Calculated properties

We ran DFT (PBEsol) on orthorhombic ordered Ba<sub>0.5</sub>Sr<sub>0.5</sub>PtAl (Pmm2) (SL with (m, n) = (2, 2)) and found that its average DOS within approximately ±0.4 eV of the Fermi level is 0.647 states/eV per atom.
When a 2D form of GeBi<sub>2</sub>Te<sub>4</sub> (two stacked monolayers, same orientation, tellurium above deeper-lying tellurium) is calculated with DFT (LDA), the valence band maximum below the vacuum level is 5.09 eV.
When rhombohedral ordered Cd<sub>0.5</sub>Zn<sub>0.25</sub>Hg<sub>0.25</sub>S<sub>0.5</sub>Se<sub>0.5</sub> (R3m) (SL with (m, n) = (1, 1)) is calculated with PET-OMAD-S (machine-learned potential), the G<sub>H</sub> is 17.89 GPa, the Young's modulus (Voigt–Reuss–Hill average) is 48.64 GPa, the C11 is 85.19 GPa, the C12 is 43.53 GPa, the C13 is 40.70 GPa and the C33 is 97.93 GPa.
We ran rSCAN on a 2D form of YInCl<sub>2</sub> (remark: doubtful: it includes the strain energy of another functional's geometry) and found that its formation energy from the elements is -1.29 eV/atom.
We ran DFT (PBE) on hexagonal Ta<sub>2</sub>NbVC<sub>4</sub> (P-6m2) (SL with (m, n) = (1, 1)) and found that its average DOS within approximately ±0.4 eV of the Fermi level is 0.739 states/eV per atom, its DOS spin polarization near E<sub>F</sub> is 2.82 % and its largest atomic spin magnetic moment is 0.646 μ_B.
We ran DFT (PBEsol) on tetragonal HgAlGaS<sub>4</sub> (I-4) (SL with (m, n) = (1, 1)) and found that its volumetric mass density is 4.561 g/cm³, its average nearest-neighbor distance is 2.308 Å, its unit cell dimension a is 5.521 Å, its c is 10.16 Å, its mean separation ⟨d⟩ between gallium and its 4 closest neighbors is 2.284 Å and its mean separation ⟨d⟩ between aluminum and its 4 closest neighbors is 2.266 Å.
We ran DFT (r2SCAN) on a 2D form of Bi<sub>2</sub>SeTe<sub>2</sub> (remark: doubtful) and found that its conduction band minimum below the vacuum level is 4.72 eV.
When LaGeSn (I-4m2) is calculated with DFT (r2SCAN) (remark: doubtful: it includes the strain energy of another functional's geometry), the formation energy from the elements is -0.66 eV/atom.
When ScNbO4 (Cmmm) is calculated with DFT (PBE), the directionally averaged hole effective mass (harmonic mean) is 2.206 mₑ.
When monoclinic NbMoS<sub>4</sub> (Cm) is calculated with optB88-vdW (remark: doubtful), the average DOS within approximately ±0.4 eV of the Fermi level is 0.460 states/eV per atom.
We ran SevenNet-0+D3(BJ) (machine-learned potential) on a 2D form of SnS<sub>2</sub> (double layer, interlayer rotation 180°, S–S eclipsed across the interface) and found that its adhesion energy between the two layers is 0.156 J/m².
When a sheet of PtSeTe is calculated with DFT (PBE) (remark: doubtful: it includes the strain energy of another functional's geometry), the formation energy from the elements is -0.36 eV/atom.